Computed values

A 2D sheet of Al3GaN4 was studied in GGA-PBE (remark: doubtful: the cell and its end members may not have kept one structure), where its ΔE_mix vs. isostructural 2D AlN and 2D GaN equals 2.989 meV/atom.